DFT results

the reaction IrH(CO)2* → IrH(CO)* + CO* on Ir(111); r²SCAN+rVV10//rev-vdW-DF2 (remark: the same calculation in rev-vdW-DF2 missed its lab check); ETS − EIS, with the adsorbed reactant as initial state: 0.22 eV
reaction Ru(tmm)(CO)3* → Ru(CH2C(CH)CH2)(CO)3* + H* on Ru(10-15), tmm: trimethylenemethane; rev-vdW-DF2 (remark: this method missed its lab check; it probably has a faster way to split); ETS − EIS, with the adsorbed reactant as initial state: 0.71 eV; transition-state energy relative to the gas-phase reactant: -4.06 eV
the reaction MoO2(acac)2* → MoO2(CH3C(O)CC(CH3)O)(acac)* + H* on Mo(110) precovered with 11.4 Si per nm², 1.75 nm² cell, acac: acetylacetonate; RPBE//rev-vdW-DF2 (remark: the barrier may be too high, as the path starts above the reactants' lowest state); ETS − EIS, with the adsorbed reactant as initial state: 3.37 eV; transition-state energy relative to the gas-phase reactant: 1.74 eV
surface step BHOC(CF₃)(CHC(CF₃)(O))* → BOC(CF₃)(CHC(CF₃)(O))* + H* on the Rh(111) surface; rev-vdW-DF2 (remark: this method missed its lab check); ETS − EIS, with the adsorbed reactant as initial state: 0.04 eV
splitting of surface-bound SiCl₄ into surface-bound SiCl₃ and one chlorine adatom on the molybdenum/silicon-terminated (110) face of tetragonal MoSi₂; RPBE//rev-vdW-DF2 (remark: the barrier may be too low, as DFT didn't follow the whole path); ETS − EIS, with the adsorbed reactant as initial state: 0.25 eV; transition-state energy relative to the gas-phase reactant: -0.12 eV
SiHCl₃* dissociation into SiCl₃* and H* on Si-terminated C54 TiSi₂(111) with 8.8 Si adatoms per nm², simulation cell of 1.36 nm² in the surface plane; rev-vdW-DF2 (remark: this method missed its lab check on clean surfaces' barriers); ETS − EIS, with the adsorbed reactant as initial state: 0.89 eV; reverse barrier referenced to the products adsorbed separately: 1.48 eV; transition-state energy relative to the gas-phase reactant: 0.51 eV